DFT results

Formula & Space group & Case & Method & Remark & Isotropic hyperfine parameter a(⁶⁹Ga) [MHz] & Ga-69 dipolar hyperfine constant A$_{dip}$ (A∥ = A$_{iso}$ + 2A_dip) [MHz] \\
\hline
alpha-quartz silicon dioxide & P3$_2$21 & Zr substituting for Si complexed with Ga substituting for Si, charge 0, spin 1/2, about C1 symmetry, nucleus: Ga with 4 O at 1.75 to 1.93 Å, part of the defect, 1.93 Å from the atom with the most spin & PBEsol on HSE06 geometries & HSE06, which gave the structure, may spread the hole too far; the isotropic part lacks core polarization & -70.1 & -0.58 \\
wurtzite GaN & P63mc & Ca on Ga's site next to S on N's site, charge +1, spin 1/2, about Cs symmetry, nucleus: Ga with 4 N at 1.93 to 1.95 Å, 3.34 Å from the atom with the most spin & r2SCAN on HSE06 geometries & the isotropic part lacks core polarization; in a test radical the isotropic part was over 25% off the all-electron value & -14.2 & 0.56 \\